DFT results

crystal	space group	system	theory	remark	E_f [eV]
Ba3ScTa2O9	P-3m1	neutral O interstitial (O(i)), 30-atom supercell, elemental reference states	r2SCAN+rVV10	-	-1.37
In6N5As	P31m	neutral missing In atom (v(In)) (site 3 of 3), 36-atom supercell, elemental reference states	DFT-PBEsol	-	3.08
MgZn2WO6	R3	neutral missing O atom (v(O)) (4-fold site), 40-atom supercell, elemental reference states	hybrid DFT (HSE06)	doubtful: it includes the strain energy of another functional's geometry	4.79
BaLaFeBiO6	Cm	neutral interstitial H atom (H(i)), 30-atom supercell, elemental reference states	DFT-PBEsol	-	0.03
BaCrSeO6	C2	neutral O interstitial (O(i)), 27-atom supercell, elemental reference states	DFT (r2SCAN)	-	0.88
In4GaAlP6	P3m1	neutral missing P atom (v(P)) (site 4 of 6), 48-atom supercell, elemental reference states	PET-OMat-S (machine-learned potential)	doubtful	3.05
Au5Ag3In6Sn2	Pmm2	neutral Sn antisite on the In site (Sn(In)) (site 1 of 4), 32-atom supercell, elemental reference states	PET-OMAD-S (machine-learned potential)	-	-0.04
Mn2CrGeS6	R3	neutral interstitial Li atom (Li(i)), 30-atom supercell, elemental reference states	hybrid DFT (HSE06)	doubtful: it includes the strain energy of another functional's geometry	-2.22
Mg2Y3Au3Zn	Cm	neutral missing Au atom (v(Au)) (next to 2 Mg, 6 Y and 1 Zn), 27-atom supercell, elemental reference states	DFT (LDA)	doubtful: it includes the strain energy of another functional's geometry	2.77
Au3Ag2Bi3	P63/mcm	neutral Ag antisite on the Au site (Ag(Au)), 32-atom supercell, elemental reference states	DFT (r2SCAN)	doubtful: the cells may differ in a second way, such as a distortion that only some of them made, so their differences needn't come from the stated change	0.12
Pt3TeS2Se3	Cm	neutral S-on-Se antisite (site 3 of 3), 27-atom cell, from the pure elements	HSE06+D3(BJ)	doubtful: it includes the strain energy of another functional's geometry	-0.01
ScInGaN3	Cm	neutral Sc-on-Ga antisite (site 1 of 2), 36-atom cell, from the pure elements	r2SCAN+D3(BJ)-ATM	-	-2.82
Bi10Te3	R-3m	neutral Bi vacancy (site 2 of 5), 52-atom cell, Bi-rich	optPBE-vdW	doubtful: it includes the strain energy of another functional's geometry	1.16
LaPd2Al2	P4/nmm	neutral Pd-on-Al antisite (4-fold site), 30-atom cell, from the pure elements	BEEF-vdW	doubtful: it includes the strain energy of another functional's geometry	0.40
Ti5Te8	C2/m	neutral missing Te atom (v(Te)) (site 1 of 3), 26-atom cell, Te-rich growth conditions	DFT (r2SCAN)	-	2.96
MgScNiCu	F-43m	neutral Ni-on-Mg antisite, 32-atom cell, from the pure elements	DFT-PBEsol	-	0.45